Computed values

CdAl4N4Te (#160) was studied in r2SCAN meta-GGA (remark: without LO-TO splitting), where its ω_max(Γ) equals 777 cm⁻¹.

Within DFT (PBEsol), Al4GeO8 (#12) (uniaxial strain ∥ [100]: +2%) (remark: without LO-TO splitting) is found to have an ω_max(Γ) of 878 cm⁻¹.

Within r2SCAN meta-GGA, Mg4ZnSe5 (R3m) (at 1.5 GPa) (remark: without LO-TO splitting) is found to have an ω_max(Γ) of 346 cm⁻¹.

Within MACE-MPA-0 (machine-learned potential), W2MoC2Si (#38) (remark: without LO-TO splitting) is found to have an ω_max(Γ) of 576 cm⁻¹.

Within r2SCAN meta-GGA, Ba2SrCaO4 (P2/m) (+1.8% shear strain between [100] and [010]) (remark: without LO-TO splitting) is found to have an ω_max(Γ) of 438 cm⁻¹.

Within HSE06 hybrid DFT, MgLa2Y (#99) ((001)-plane biaxial strain: -0.8%) (remark: without LO-TO splitting) is found to have an ω_max(Γ) of 213 cm⁻¹.

Within MACE-MPA-0 (machine-learned potential), CdY3C (#221) (remark: without LO-TO splitting) is found to have an ω_max(Γ) of 278 cm⁻¹.

Within DFT (PBEsol), purple plague (AuAl2) (Fm-3m) (+2.4% biaxial strain in the (001) plane, other dimensions held) (remark: without LO-TO splitting) is found to have an ω_max(Γ) of 252 cm⁻¹.

MgNiO2 (#141) was studied in DFT (PBEsol) (remark: not the ground state; without LO-TO splitting), where its ω_max(Γ) equals 483 cm⁻¹.

Within DFT (PBEsol), NiSnTe2 (R-3m) (remark: without LO-TO splitting) is found to have an ω_max(Γ) of 174 cm⁻¹.

Ga4AsBi3 (#215) was studied in HISS (remark: without LO-TO splitting), where its ω_max(Γ) equals 227 cm⁻¹.

Within DFT (PBEsol), BaCu3O4 (#65) ((010)-plane biaxial strain: +2%) (remark: without LO-TO splitting) is found to have an ω_max(Γ) of 531 cm⁻¹.

Within MACE-MPA-0 (machine-learned potential), Fe3Ge (Fm-3m) (+3% biaxial strain in the (110) plane, other dimensions held) (remark: without LO-TO splitting) is found to have an ω_max(Γ) of 230 cm⁻¹.

Sr2SiGeO6 (P21) was studied in MACE-MPA-0 (machine-learned potential) (remark: without LO-TO splitting), where its ω_max(Γ) equals 984 cm⁻¹.

Al7P5As2 (R3m) was studied in PET-OMat-S (machine-learned potential) (remark: without LO-TO splitting), where its ω_max(Γ) equals 461 cm⁻¹.

Within DFT (PBEsol), TiRuO3 (R-3) (remark: without LO-TO splitting) is found to have an ω_max(Γ) of 613 cm⁻¹.

Within MACE-MPA-0 (machine-learned potential), Na3Tl2InO6 (C2/m) (remark: without LO-TO splitting) is found to have an ω_max(Γ) of 423 cm⁻¹.

omega-phase titanium was studied in DFT (PBEsol) (remark: without LO-TO splitting), where its ω_max(Γ) equals 224 cm⁻¹.

Within DFT (PBEsol), ordered CaS0.75Se0.25 (#123) (remark: without LO-TO splitting) is found to have an ω_max(Γ) of 279 cm⁻¹.

Within MACE-MPA-0 (machine-learned potential), Ag2Cu2TiSe4 (#121) (remark: without LO-TO splitting) is found to have an ω_max(Γ) of 283 cm⁻¹.

Within PET-MAD-S 1.6 (machine-learned potential), Y6Mg2AlIn3 (I4mm) (on the lattice of Y6Zn2AlIn3) (remark: without LO-TO splitting) is found to have an ω_max(Γ) of 243 cm⁻¹.

Within r2SCAN+D3(BJ), ordered Sc0.25Ga0.5Al0.25N (#25) (remark: without LO-TO splitting) is found to have an ω_max(Γ) of 740 cm⁻¹.

Within r2SCAN meta-GGA, Bi2GeO5 (#36) ((001)-plane biaxial strain: +2%) (remark: without LO-TO splitting) is found to have an ω_max(Γ) of 853 cm⁻¹.

Within HSE06 hybrid DFT, SrLaRu (#63) (remark: without LO-TO splitting) is found to have an ω_max(Γ) of 128 cm⁻¹.